r2SCAN gives an In atom (bonded to 5 O; 3.88 Å from the defect) at an O vacancy holding one H (charge +1; as H on metal; the missing O was bonded to 1 In and 2 Ga; nearest metals Ga at 1.9 Å, Ga at 2.5 Å, In at 2.6 Å, In at 2.9 Å and Ga at 3.6 Å) in amorphous In-Ga oxide (In:Ga = 2:1) (remark: such values missed their lab check, which had only other elements; a learned potential made the glass) a ¹¹⁵In NMR quadrupolar coupling parameter C_Q of 146 MHz and an asymmetry parameter of the nuclear quadrupole interaction of 0.88.
HSE06 on r2SCAN geometries predicts that an In atom (neighbours O at 2.12, 2.17, 2.17, 2.20 and 2.36 Å; H at 1.93 Å; nearest metal In at 3.16 Å; 1.93 Å from the defect) at an O vacancy holding two H (charge +2; as one H on metal and a hydroxyl; the missing O was bonded to 3 In and 1 Zn; nearest metals In at 2.1 Å, In at 2.2 Å, Zn at 2.7 Å, In at 2.7 Å and Zn at 2.9 Å) in amorphous In-Ga-Zn-O (In:Ga:Zn = 3:1:1) (remark: such values missed their lab check, which had only other elements; a learned potential made the glass) has a ¹¹⁵In NMR quadrupolar coupling parameter C_Q of -87 MHz and an asymmetry parameter of the nuclear quadrupole interaction of 0.50.